First-principles data

r²SCAN run on orthorhombic Ca3H5Cl (Cmcm) finished: electron density-of-states effective mass = 1.6 m0, CB effective density of states at 300 K = 5.1e+19 per cm³, energy separation to the next conduction band = 0.37 eV, hole effective mass mh* = 0.69 m0, m*_DOS,h = 1.4 m0, effective density of states in the valence band at 300 K = 4.3e+19 per cm³
r²SCAN run on orthorhombic SnScAgSe3 (Cmcm) finished: electron density-of-states effective mass = 2.2 m0, CB effective density of states at 300 K = 8.1e+19 per cm³, energy separation to the next conduction band = 0.00 eV, hole effective mass mh* = 0.67 m0, m*_DOS,h = 0.82 m0, effective density of states in the valence band at 300 K = 1.9e+19 per cm³
r²SCAN run on cubic PaBiK2O6 (Fm-3m) finished: electron density-of-states effective mass = 1.3 m0, CB effective density of states at 300 K = 3.7e+19 per cm³, energy separation to the next conduction band = 1.54 eV, hole effective mass mh* = 2.8 m0, m*_DOS,h = 16 m0, effective density of states in the valence band at 300 K = 1.6e+21 per cm³
r²SCAN run on skutterudite Ir2Sn3Se3 finished: electron density-of-states effective mass = 0.69 m0, CB effective density of states at 300 K = 1.4e+19 per cm³, energy separation to the next conduction band = 0.00 eV, hole effective mass mh* = 0.15 m0, m*_DOS,h = 0.14 m0, effective density of states in the valence band at 300 K = 1.3e+18 per cm³
r²SCAN run on monoclinic RuKRb2O4 (C2) finished: electron density-of-states effective mass = 9.2 m0, CB effective density of states at 300 K = 7e+20 per cm³, energy separation to the next conduction band of the same spin = 0.02 eV, hole effective mass mh* = 14 m0, m*_DOS,h = 11 m0, effective density of states in the valence band at 300 K = 8.8e+20 per cm³
r²SCAN run on triclinic Zr3Lu4O12 (P-1) finished: electron density-of-states effective mass = 8.7 m0, CB effective density of states at 300 K = 6.5e+20 per cm³, energy separation to the next conduction band = 0.05 eV, hole effective mass mh* = 12 m0, m*_DOS,h = 11 m0, effective density of states in the valence band at 300 K = 9.2e+20 per cm³
r2SCAN+U run on triclinic Mn2Ca2O7 (P-1) finished: electron density-of-states effective mass = 11 m0, CB effective density of states at 300 K = 9.2e+20 per cm³, energy separation to the next conduction band of the same spin = 0.22 eV, hole effective mass mh* = 20 m0, m*_DOS,h = 16 m0, effective density of states in the valence band at 300 K = 1.6e+21 per cm³
r2SCAN+rVV10 run on tetragonal BiMnNa (P4/nmm) finished: electron density-of-states effective mass = 2.2 m0, CB effective density of states at 300 K = 8.3e+19 per cm³, energy separation to the next conduction band of the same spin = 0.00 eV, hole effective mass mh* = 0.47 m0, m*_DOS,h = 2.2 m0, effective density of states in the valence band at 300 K = 8e+19 per cm³
r2SCAN+rVV10 run on monoclinic InBi2Tl3S6 (C2/m) finished: electron density-of-states effective mass = 0.41 m0, CB effective density of states at 300 K = 6.6e+18 per cm³, energy separation to the next conduction band = 1.00 eV, hole effective mass mh* = 0.81 m0, m*_DOS,h = 2.2 m0, effective density of states in the valence band at 300 K = 8.3e+19 per cm³
r²SCAN run on trigonal Na6OTe2 (P-3m1) finished: electron density-of-states effective mass = 0.24 m0, CB effective density of states at 300 K = 3e+18 per cm³, energy separation to the next conduction band = 1.53 eV, hole effective mass mh* = 1.6 m0, m*_DOS,h = 2.8 m0, effective density of states in the valence band at 300 K = 1.2e+20 per cm³
r2SCAN+rVV10 run on C20H16Cl4 (P-1) finished: electron density-of-states effective mass = 7.4 m0, CB effective density of states at 300 K = 5e+20 per cm³, energy separation to the next conduction band = 0.00 eV, hole effective mass mh* = 8.0 m0, m*_DOS,h = 6.4 m0, effective density of states in the valence band at 300 K = 4e+20 per cm³
r²SCAN run on orthorhombic ZnHo2S4 (Pnma) finished: electron density-of-states effective mass = 0.99 m0, CB effective density of states at 300 K = 2.5e+19 per cm³, energy separation to the next conduction band = 0.00 eV, hole effective mass mh* = 0.83 m0, m*_DOS,h = 0.91 m0, effective density of states in the valence band at 300 K = 2.2e+19 per cm³
r2SCAN+rVV10 run on tetragonal ScCsCl2F2 (P4/mmm) finished: electron density-of-states effective mass = 5.7 m0, CB effective density of states at 300 K = 3.5e+20 per cm³, energy separation to the next conduction band = 0.00 eV, hole effective mass mh* = 2.8 m0, m*_DOS,h = 4.7 m0, effective density of states in the valence band at 300 K = 2.6e+20 per cm³
r²SCAN run on CaB12H12 (C2/c) finished: electron density-of-states effective mass = 0.70 m0, CB effective density of states at 300 K = 1.5e+19 per cm³, energy separation to the next conduction band = 0.32 eV, hole effective mass mh* = 5.6 m0, m*_DOS,h = 7.8 m0, effective density of states in the valence band at 300 K = 5.5e+20 per cm³
r²SCAN run on Zn2InSbO6 (R3) finished: electron density-of-states effective mass = 0.23 m0, CB effective density of states at 300 K = 2.8e+18 per cm³, energy separation to the next conduction band = 4.45 eV, hole effective mass mh* = 4.2 m0, m*_DOS,h = 8.3 m0, effective density of states in the valence band at 300 K = 6e+20 per cm³
r2SCAN+U run on rhombohedral Mn2FeTi3P6O24 (R3) finished: electron density-of-states effective mass = 15 m0, CB effective density of states at 300 K = 1.4e+21 per cm³, energy separation to the next conduction band of the same spin = 0.09 eV, spin splitting between the conduction band edges = 0.01 eV, m*_DOS,h = 18 m0, effective density of states in the valence band at 300 K = 1.8e+21 per cm³
r2SCAN+U run on monoclinic LaFe4Cm3O12 (Pm) finished: electron density-of-states effective mass = 8.0 m0, CB effective density of states at 300 K = 5.6e+20 per cm³, energy separation to the next conduction band of the same spin = 0.00 eV, spin splitting between the conduction band edges = 0.01 eV, hole effective mass mh* = 4.7 m0, m*_DOS,h = 7.2 m0
r2SCAN+rVV10 run on triclinic C18H38FeN14Ni (P-1) finished: electron density-of-states effective mass = 9.9 m0, CB effective density of states at 300 K = 7.8e+20 per cm³, energy separation to the next conduction band of the same spin = 0.18 eV, spin splitting between the conduction band edges = 1.31 eV, hole effective mass mh* = 14 m0, m*_DOS,h = 6.9 m0
r²SCAN run on monoclinic lanthanum dititanate finished: electron density-of-states effective mass = 2.1 m0, CB effective density of states at 300 K = 7.8e+19 per cm³, energy separation to the next conduction band = 0.07 eV, hole effective mass mh* = 6.5 m0, m*_DOS,h = 6.6 m0, effective density of states in the valence band at 300 K = 4.2e+20 per cm³
r²SCAN run on monoclinic Rb2Sb4O11 (C2/m) finished: electron density-of-states effective mass = 0.39 m0, CB effective density of states at 300 K = 6.2e+18 per cm³, energy separation to the next conduction band = 1.53 eV, hole effective mass mh* = 14 m0, m*_DOS,h = 15 m0, effective density of states in the valence band at 300 K = 1.5e+21 per cm³
r²SCAN run on RhO(OH) (Pmn21) finished: electron density-of-states effective mass = 3.2 m0, CB effective density of states at 300 K = 1.4e+20 per cm³, energy separation to the next conduction band = 0.14 eV, hole effective mass mh* = 2.5 m0, m*_DOS,h = 8.3 m0, effective density of states in the valence band at 300 K = 6e+20 per cm³
r²SCAN run on monoclinic Np2Ag3LiS6 (C2/m) finished: electron density-of-states effective mass = 13 m0, CB effective density of states at 300 K = 1.2e+21 per cm³, energy separation to the next conduction band of the same spin = 0.00 eV, hole effective mass mh* = 1.7 m0, m*_DOS,h = 3.3 m0, effective density of states in the valence band at 300 K = 1.5e+20 per cm³
r²SCAN run on orthorhombic Hg2HF5 (Cmcm) finished: electron density-of-states effective mass = 0.47 m0, CB effective density of states at 300 K = 8e+18 per cm³, energy separation to the next conduction band = 1.38 eV, hole effective mass mh* = 2.7 m0, m*_DOS,h = 5.2 m0, effective density of states in the valence band at 300 K = 3e+20 per cm³
r2SCAN+rVV10 run on rhombohedral ordered CdSe0.2S0.8 (R3m) finished: electron density-of-states effective mass = 0.14 m0, CB effective density of states at 300 K = 1.3e+18 per cm³, energy separation to the next conduction band = 1.06 eV, hole effective mass mh* = 1.1 m0, m*_DOS,h = 2.2 m0, effective density of states in the valence band at 300 K = 8e+19 per cm³